{"compound": "NaBaSeF", "space_group": "#129", "method": "r²SCAN+D3(BJ)-ATM", "harmonic mean of the directional hole effective masses [m0]": 1.027}
{"compound": "In2Ga2AlP5", "space_group": "#44", "method": "LDA", "harmonic mean of the directional hole effective masses [m0]": 0.206}
{"compound": "SrHfIrAl", "space_group": "F-43m", "method": "BEEF-vdW", "harmonic mean of the directional hole effective masses [m0]": 0.334, "Voigt–Reuss–Hill shear modulus [GPa]": 26.58, "Young's modulus (Voigt–Reuss–Hill average) [GPa]": 73.63, "elastic tensor component C11 [GPa]": 158.0, "elastic tensor component C12 [GPa]": 81.53}
{"compound": "Y2BiSbTe6", "space_group": "#6", "method": "WC", "harmonic mean of the directional hole effective masses [m0]": 0.387}
{"compound": "LiCdAs", "space_group": "#186", "method": "r2SCAN", "remark": "doubtful: the gap is so narrow that the bands may be inverted", "harmonic mean of the directional hole effective masses [m0]": 0.123}
{"compound": "Al4P3N", "space_group": "#160", "method": "r2SCAN", "harmonic mean of the directional hole effective masses [m0]": 0.407}
{"compound": "Na2NiPd2Se4", "space_group": "Fmmm", "method": "r2SCAN", "remark": "doubtful", "harmonic mean of the directional hole effective masses [m0]": 1.043}
{"compound": "SrHOBr", "space_group": "#186", "method": "r2SCAN", "harmonic mean of the directional hole effective masses [m0]": 1.380}